Computed values

| compound | space group | theory | energy of mixing ΔE_mix (reference states: CuInSnTe₄ and CuInSnSe₄, both in space group I4̄) [meV atom⁻¹] |
|---|---|---|---|
| CuInSnTe₃Se | P1, #1 | r²SCAN | 7.682 |